We ran MS0 on a (100)-oriented Cu2SiS3 surface (Imm2) (slab thickness = 10.9 Å) and found that its ionization potential is 5.31 eV.